DFT results

a-In–Ga–Zn–O with cation ratio In:Ga:Zn = 1:3:6, O atom (bonded to 4 Zn; 3.50 Å from the defect) at interstitial H (charge +1; as a hydroxyl; nearest metals Zn at 2.3 Å, Zn at 2.4 Å, Ga at 2.5 Å, Zn at 2.6 Å and Ga at 2.7 Å) by r²SCAN (remark: not checked against measurements; a learned potential made the glass; without the cell's charged background, about 0.2 eV higher per unit of positive charge; with the core hole its sign may differ) -> initial-state O 1s binding-energy shift (relative to its element's mean in the defect-free film) 0.33 eV, initial-state O 1s binding-energy shift (relative to the same atom without the defect) 0.17 eV
amorphous In-Zn-O with In:Zn = 1:2, O atom (bonded to 1 In and 3 Zn; 3.42 Å from the defect) at an O vacancy holding one H (charge +1; as H on metal; the missing O was bonded to 3 Zn; nearest metals Zn at 1.7 Å, Zn at 1.8 Å, Zn at 2.7 Å, Zn at 2.9 Å and Zn at 3.2 Å) by r²SCAN (remark: not checked against measurements; a learned potential made the glass; without the cell's charged background, about 0.2 eV higher per unit of positive charge; with the core hole its sign may differ) -> initial-state O 1s binding-energy shift (relative to its element's mean in the defect-free film) 0.29 eV, initial-state O 1s binding-energy shift (relative to the same atom without the defect) -0.01 eV
a-In–Ga–Zn–O with cation ratio In:Ga:Zn = 5:1:3, O atom (bonded to 1 In and 2 Ga; 1.82 Å from the defect) at interstitial H (charge -1; as a hydroxyl; nearest metals Zn at 2.6 Å, In at 2.6 Å, Ga at 2.6 Å, Zn at 2.6 Å and Ga at 2.7 Å) by r²SCAN (remark: not checked against measurements; a learned potential made the glass; it may ionize in a larger cell; metals trap two of the electrons, and in HSE06 such forms are almost never as stable as charge +1; includes a lasting rearrangement of the glass; without the cell's charged background, about 0.2 eV higher per unit of positive charge; with the core hole its sign may differ) -> initial-state O 1s binding-energy shift (relative to its element's mean in the defect-free film) 0.76 eV, initial-state O 1s binding-energy shift (relative to the same atom without the defect) 0.16 eV
amorphous In-Zn oxide (In:Zn = 1:1), O atom (bonded to 2 In and 2 Zn; 3.59 Å from the defect) at an O vacancy holding one H (charge +1; as H on metal; the missing O was bonded to 3 In and 1 Zn; nearest metals Zn at 1.8 Å, In at 2.2 Å, In at 2.3 Å, In at 2.8 Å and In at 2.9 Å) by r²SCAN (remark: not checked against measurements; a learned potential made the glass; without the cell's charged background, about 0.2 eV higher per unit of positive charge; with the core hole its sign may differ) -> initial-state O 1s binding-energy shift (relative to its element's mean in the defect-free film) 0.36 eV, initial-state O 1s binding-energy shift (relative to the same atom without the defect) 0.03 eV
amorphous In-Ga-Zn oxide (In:Ga:Zn = 3:1:1), O atom (bonded to 2 In, 1 Ga and 1 Zn; 2.73 Å from the defect) at an O vacancy (charge 0; the missing O was bonded to 1 In and 2 Ga; nearest metals In at 1.5 Å, Ga at 1.6 Å, Ga at 2.4 Å, Zn at 2.7 Å and In at 3.4 Å) by r²SCAN (remark: not checked against measurements; a learned potential made the glass; with the core hole its sign may differ) -> initial-state O 1s binding-energy shift (relative to its element's mean in the defect-free film) -0.14 eV, initial-state O 1s binding-energy shift (relative to the same atom without the defect) 0.06 eV
amorphous In-Ga oxide (In:Ga = 2:1), O atom (bonded to 2 In and 2 Ga; 3.76 Å from the defect) at an O vacancy (charge +2; the missing O was bonded to 2 In and 1 Ga; nearest metals Ga at 2.0 Å, In at 2.2 Å, In at 2.6 Å, In at 3.0 Å and Ga at 3.4 Å) by r²SCAN (remark: not checked against measurements; a learned potential made the glass; without the cell's charged background, about 0.2 eV higher per unit of positive charge; with the core hole its sign may differ) -> initial-state O 1s binding-energy shift (relative to its element's mean in the defect-free film) 0.10 eV, initial-state O 1s binding-energy shift (relative to the same atom without the defect) 0.08 eV
amorphous Ga2O3, O atom (neighbours Ga at 1.86 Å (which has 4 O), Ga at 1.92 Å (5 O), Ga at 1.98 Å (6 O)), defect-free, quenched sample 8 by r²SCAN (remark: not checked against measurements; a learned potential made the glass) -> initial-state O 1s binding-energy shift (relative to its element's mean in the defect-free film) -0.80 eV
a-In–Ga–Zn–O with cation ratio In:Ga:Zn = 2:1:2, O atom (bonded to 2 In and 2 Zn; 2.96 Å from the defect) at an O vacancy holding one H (charge +1; as H on metal; the missing O was bonded to 1 Ga and 3 Zn; nearest metals Zn at 2.0 Å, Zn at 2.2 Å, Ga at 2.3 Å, Zn at 2.7 Å and Zn at 3.3 Å) by r²SCAN (remark: not checked against measurements; a learned potential made the glass; without the cell's charged background, about 0.2 eV higher per unit of positive charge; with the core hole its sign may differ) -> initial-state O 1s binding-energy shift (relative to its element's mean in the defect-free film) -0.66 eV, initial-state O 1s binding-energy shift (relative to the same atom without the defect) -0.03 eV
a-In–Ga–Zn–O with cation ratio In:Ga:Zn = 1:2:1, O atom (bonded to 2 Ga and 1 Zn; 3.22 Å from the defect) at an O vacancy holding one H (charge -1; as H on metal; the missing O was bonded to 1 In and 2 Ga; nearest metals Ga at 1.9 Å, Ga at 1.9 Å, Zn at 3.0 Å, Ga at 3.1 Å and Ga at 3.2 Å) by r²SCAN (remark: not checked against measurements; a learned potential made the glass; it may ionize in a larger cell; metals trap two of the electrons, and in HSE06 such forms are almost never as stable as charge +1; includes a lasting rearrangement of the glass; without the cell's charged background, about 0.2 eV higher per unit of positive charge; with the core hole its sign may differ) -> initial-state O 1s binding-energy shift (relative to its element's mean in the defect-free film) 0.34 eV, initial-state O 1s binding-energy shift (relative to the same atom without the defect) -0.14 eV
amorphous In-Ga oxide (In:Ga = 1:5), O atom (bonded to 1 In and 2 Ga; 2.43 Å from the defect) at an O vacancy (charge +2; the missing O was bonded to 3 Ga; nearest metals Ga at 1.7 Å, Ga at 2.1 Å, Ga at 2.2 Å, Ga at 2.5 Å and Ga at 3.3 Å) by r²SCAN (remark: not checked against measurements; a learned potential made the glass; without the cell's charged background, about 0.2 eV higher per unit of positive charge; with the core hole its sign may differ) -> initial-state O 1s binding-energy shift (relative to its element's mean in the defect-free film) -0.31 eV, initial-state O 1s binding-energy shift (relative to the same atom without the defect) -0.20 eV
a-In–Ga–Zn–O with cation ratio In:Ga:Zn = 3:2:1, O atom (bonded to 2 In and 1 Zn; 2.55 Å from the defect) at an O vacancy (charge 0; the missing O was bonded to 1 Ga and 3 Zn; nearest metals Zn at 1.6 Å, Ga at 1.7 Å, Zn at 2.3 Å, Zn at 2.5 Å and In at 3.2 Å) by r²SCAN (remark: not checked against measurements; a learned potential made the glass; with the core hole its sign may differ) -> initial-state O 1s binding-energy shift (relative to its element's mean in the defect-free film) -0.70 eV, initial-state O 1s binding-energy shift (relative to the same atom without the defect) 0.11 eV
amorphous Ga-Zn oxide (Ga:Zn = 1:1), O atom (bonded to 2 Ga and 1 Zn; 2.82 Å from the defect) at an O vacancy holding one H (charge -1; as H on metal; the missing O was bonded to 2 Ga and 1 Zn; nearest metals Ga at 1.2 Å, Ga at 1.7 Å, Zn at 2.7 Å, Ga at 3.5 Å and Zn at 3.6 Å) by r²SCAN (remark: not checked against measurements; a learned potential made the glass; metals trap two of the electrons; without the cell's charged background, about 0.2 eV higher per unit of positive charge; with the core hole its sign may differ) -> initial-state O 1s binding-energy shift (relative to its element's mean in the defect-free film) 0.50 eV, initial-state O 1s binding-energy shift (relative to the same atom without the defect) 0.30 eV
amorphous Ga-Zn-O with Ga:Zn = 2:1, O atom (bonded to 1 Ga and 2 Zn; 3.45 Å from the defect) at an O vacancy (charge 0; the missing O was bonded to 2 Ga and 1 Zn; nearest metals Ga at 1.5 Å, Ga at 1.7 Å, Zn at 2.6 Å, Zn at 3.2 Å and Ga at 3.6 Å) by r²SCAN (remark: not checked against measurements; a learned potential made the glass; with the core hole its sign may differ) -> initial-state O 1s binding-energy shift (relative to its element's mean in the defect-free film) -0.69 eV, initial-state O 1s binding-energy shift (relative to the same atom without the defect) 0.02 eV
a-In–Ga–Zn–O with cation ratio In:Ga:Zn = 1:3:2, O atom (bonded to 1 In, 1 Ga and 2 Zn; 3.04 Å from the defect) at an O vacancy with one H 3.9 Å away (charge -1; as H on metal; the missing O was bonded to 1 Ga and 3 Zn; the metals nearest to the vacant site are Ga at 1.6 Å, Zn at 1.6 Å, Ga at 2.0 Å, Ga at 3.2 Å and Ga at 3.3 Å) by r²SCAN (remark: not checked against measurements; a learned potential made the glass; it may ionize in a larger cell; metals trap two of the electrons, and in HSE06 such forms are almost never as stable as charge +1; without the cell's charged background, about 0.2 eV higher per unit of positive charge; with the core hole its sign may differ) -> initial-state O 1s binding-energy shift (relative to its element's mean in the defect-free film) -0.14 eV, initial-state O 1s binding-energy shift (relative to the same atom without the defect) 0.04 eV
a-In–Ga–Zn–O with cation ratio In:Ga:Zn = 2:1:3, O atom (bonded to 2 Ga and 2 Zn; 2.29 Å from the defect) at an O vacancy (charge +2; the missing O was bonded to 2 Ga and 2 Zn; nearest metals Ga at 2.1 Å, Zn at 2.2 Å, Zn at 2.4 Å, Ga at 2.4 Å and Zn at 3.2 Å) by r²SCAN (remark: not checked against measurements; a learned potential made the glass; without the cell's charged background, about 0.2 eV higher per unit of positive charge; with the core hole its sign may differ) -> initial-state O 1s binding-energy shift (relative to its element's mean in the defect-free film) 0.60 eV, initial-state O 1s binding-energy shift (relative to the same atom without the defect) 0.55 eV
underdense amorphous InGaZnO₄ of density 4.75 g/cm³, O atom (neighbours Ga at 1.88 Å (which has 4 O), In at 2.10 Å (5 O), In at 2.14 Å (5 O); 3.61 Å from the defect) at an O vacancy holding one H (charge -1; as H on metal; the missing O was bonded to 2 In, 1 Ga and 1 Zn; nearest metals In at 1.7 Å, Ga at 2.0 Å, In at 2.4 Å, Zn at 2.7 Å and Zn at 3.4 Å) by r²SCAN (remark: not checked against measurements; a learned potential made the glass; it may ionize in a larger cell; metals trap two of the electrons, and in HSE06 such forms are almost never as stable as charge +1; without the cell's charged background, about 0.2 eV higher per unit of positive charge; with the core hole its sign may differ) -> initial-state O 1s binding-energy shift (relative to its element's mean in the defect-free film) -0.15 eV, initial-state O 1s binding-energy shift (relative to the same atom without the defect) -0.47 eV